First-principles data

r2SCAN meta-GGA gives Ni3Co20B6 (Fm-3m) a crystallographic density Dx of 8.45 g/cm3, a formation energy with respect to competing phases of 64 meV per atom, an atomization energy per atom of 5.09 eV atom⁻¹ and a DOS at EF of 0.83 per eV per atom.
r2SCAN meta-GGA gives Ga4Fe9Sc2Si2 (R-3m) a crystallographic density Dx of 6.74 g/cm3, a formation energy with respect to competing phases of 9 meV per atom, an atomization energy per atom of 4.49 eV atom⁻¹ and a DOS at EF of 0.35 per eV per atom.
r2SCAN meta-GGA gives TiY2BaO6 (P6_3/mcm) a crystallographic density Dx of 4.24 g/cm3, a formation energy with respect to competing phases of 153 meV per atom and an atomization energy per atom of 6.69 eV atom⁻¹.
r2SCAN meta-GGA predicts that GaMnFe2 (P4/mmm) has a crystallographic density Dx of 7.78 g/cm3, a formation energy with respect to competing phases of 30 meV per atom, an atomization energy per atom of 3.96 eV atom⁻¹ and a DOS at EF of 0.57 per eV per atom.
r2SCAN meta-GGA gives RuCu3O5 (P-1) a crystallographic density Dx of 6.50 g/cm3, a formation energy with respect to competing phases of 60 meV per atom, an atomization energy per atom of 4.43 eV atom⁻¹ and a DOS at EF of 0.22 per eV per atom.
r2SCAN+rVV10 predicts that LaThC (R-3m) has a crystallographic density Dx of 8.12 g/cm3 and an atomization energy per atom of 6.34 eV atom⁻¹.
r2SCAN+U gives Mo2LiO4 (Cc) a crystallographic density Dx of 5.24 g/cm3 and a formation energy with respect to competing phases of 33 meV per atom.
r2SCAN meta-GGA predicts that Al3Cu8Ti5 (Pm-3m) has a crystallographic density Dx of 6.30 g/cm3, an atomization energy per atom of 4.34 eV atom⁻¹ and a DOS at EF of 0.459 per eV per atom.